CH3NC(CH3)NCH2* + O* → CH3NC(CH3)NCH* + OH* on Ru(0001) by rev-vdW-DF2 (remark: not checked against measurements) => energy change of the surface reaction, each species adsorbed on its own 0.56 eV
the reaction HI* + Cl* → HCl* + I* on Mo(110) by rev-vdW-DF2 (remark: not checked against measurements) => energy change of the surface reaction, each species adsorbed on its own 0.04 eV